DFT results

crystal; space group; theory; formation energy [eV/atom]
CdZn3S2Te2; P3m1; PET-OMat-S+D3(BJ) (machine-learned potential); -0.5